{"formula": "Hg4OF6", "sg": "P63mc", "xc": "DFT-r2SCAN", "remark": "signs depend on the cell's orientation", "piezoelectric coefficient d15 [pC/N]": 20.8, "piezoelectric coefficient d31 [pC/N]": 2.7, "piezoelectric coefficient d33 [pC/N]": -3.4}
{"formula": "MgCd4Te5", "sg": "I-4m2", "xc": "r2SCAN+rVV10 and r2SCAN", "remark": "signs depend on the cell's orientation", "piezoelectric coefficient d15 [pC/N]": -5.2, "piezoelectric coefficient d31 [pC/N]": -2.9}
{"formula": "BiCrAsO6", "sg": "C2", "xc": "r2SCAN+U and HSE06", "remark": "signs depend on the cell's orientation", "piezoelectric coefficient d14 [pC/N]": 89.3, "piezoelectric coefficient d16 [pC/N]": 94.0, "piezoelectric coefficient d21 [pC/N]": 0.6, "piezoelectric coefficient d22 [pC/N]": 2.9, "piezoelectric coefficient d23 [pC/N]": 1.3, "piezoelectric coefficient d25 [pC/N]": -1.1}
{"formula": "GaAl2N3", "sg": "Cc", "xc": "DFT-r2SCAN", "remark": "signs depend on the cell's orientation", "piezoelectric coefficient d11 [pC/N]": 1.0, "piezoelectric coefficient d12 [pC/N]": -1.0, "piezoelectric coefficient d13 [pC/N]": 0.0, "piezoelectric coefficient d15 [pC/N]": 1.4, "piezoelectric coefficient d24 [pC/N]": 1.6, "piezoelectric coefficient d26 [pC/N]": -2.0}
{"formula": "ZnInAlTe2Se2", "sg": "P1", "xc": "r2SCAN+rVV10 and r2SCAN", "remark": "signs depend on the cell's orientation", "piezoelectric coefficient d11 [pC/N]": 1.8, "piezoelectric coefficient d12 [pC/N]": -0.5, "piezoelectric coefficient d13 [pC/N]": -1.1, "piezoelectric coefficient d14 [pC/N]": -4.2, "piezoelectric coefficient d15 [pC/N]": 0.6, "piezoelectric coefficient d16 [pC/N]": 0.2}
{"formula": "Cs3BiO3", "sg": "P213", "xc": "r2SCAN+rVV10 and r2SCAN", "remark": "signs depend on the cell's orientation", "piezoelectric coefficient d14 [pC/N]": 8.0}
{"formula": "cation-ordered rock salt lithium orthoniobate", "xc": "DFT-r2SCAN", "remark": "signs depend on the cell's orientation", "piezoelectric coefficient d14 [pC/N]": -0.5}
{"formula": "Bi6CoO8(SO4)2", "sg": "C2", "xc": "r2SCAN+U and HSE06", "remark": "signs depend on the cell's orientation", "piezoelectric coefficient d34 [pC/N]": 18.1, "piezoelectric coefficient d36 [pC/N]": 8.9}
{"formula": "SrAg2GeSe2S2", "sg": "C2", "xc": "DFT-r2SCAN", "remark": "signs depend on the cell's orientation", "piezoelectric coefficient d14 [pC/N]": -5.6, "piezoelectric coefficient d16 [pC/N]": -2.1, "piezoelectric coefficient d21 [pC/N]": -8.2, "piezoelectric coefficient d22 [pC/N]": 13.2, "piezoelectric coefficient d23 [pC/N]": -4.0, "piezoelectric coefficient d25 [pC/N]": -18.6}
{"formula": "La3Y5O12", "sg": "P1", "xc": "DFT-r2SCAN", "remark": "signs depend on the cell's orientation", "piezoelectric coefficient d11 [pC/N]": 0.1, "piezoelectric coefficient d12 [pC/N]": 0.1, "piezoelectric coefficient d13 [pC/N]": 0.3, "piezoelectric coefficient d14 [pC/N]": 0.0, "piezoelectric coefficient d15 [pC/N]": 0.1, "piezoelectric coefficient d16 [pC/N]": 0.2}
{"formula": "FeSi4P4", "sg": "P1", "xc": "DFT-r2SCAN", "remark": "signs depend on the cell's orientation", "piezoelectric coefficient d11 [pC/N]": 1.4, "piezoelectric coefficient d12 [pC/N]": 0.0, "piezoelectric coefficient d13 [pC/N]": -0.7, "piezoelectric coefficient d14 [pC/N]": -0.1, "piezoelectric coefficient d15 [pC/N]": 0.3, "piezoelectric coefficient d16 [pC/N]": -0.2}
{"formula": "SrLaPSe", "sg": "R3m", "xc": "r2SCAN+rVV10 and r2SCAN", "remark": "signs depend on the cell's orientation", "piezoelectric coefficient d15 [pC/N]": -4.3, "piezoelectric coefficient d22 [pC/N]": 0.9, "piezoelectric coefficient d31 [pC/N]": -0.5, "piezoelectric coefficient d33 [pC/N]": 0.8}
{"formula": "Ti2VO3(PO4)", "sg": "P1", "xc": "r2SCAN+U and HSE06", "remark": "signs depend on the cell's orientation", "piezoelectric coefficient d11 [pC/N]": 1.1, "piezoelectric coefficient d12 [pC/N]": -2.5, "piezoelectric coefficient d13 [pC/N]": 1.0, "piezoelectric coefficient d14 [pC/N]": -0.6, "piezoelectric coefficient d15 [pC/N]": 6.2, "piezoelectric coefficient d16 [pC/N]": 5.9}
{"formula": "wurtz-kesterite Li2ZnSnSe4", "xc": "DFT-r2SCAN", "remark": "signs depend on the cell's orientation", "piezoelectric coefficient d31 [pC/N]": -0.5, "piezoelectric coefficient d32 [pC/N]": 0.6, "piezoelectric coefficient d33 [pC/N]": 0.0, "piezoelectric coefficient d35 [pC/N]": 4.9}
{"formula": "Li2ZnGeO4", "sg": "Pc", "xc": "DFT-r2SCAN", "remark": "signs depend on the cell's orientation", "piezoelectric coefficient d31 [pC/N]": 0.3, "piezoelectric coefficient d32 [pC/N]": -0.3, "piezoelectric coefficient d33 [pC/N]": 0.0, "piezoelectric coefficient d35 [pC/N]": 6.4}
{"formula": "Ca4MgAl2Si3O14", "sg": "P1", "xc": "DFT-r2SCAN", "remark": "signs depend on the cell's orientation", "piezoelectric coefficient d31 [pC/N]": 0.5, "piezoelectric coefficient d32 [pC/N]": 0.5, "piezoelectric coefficient d33 [pC/N]": 1.1, "piezoelectric coefficient d34 [pC/N]": -0.5, "piezoelectric coefficient d35 [pC/N]": -4.8, "piezoelectric coefficient d36 [pC/N]": 6.1}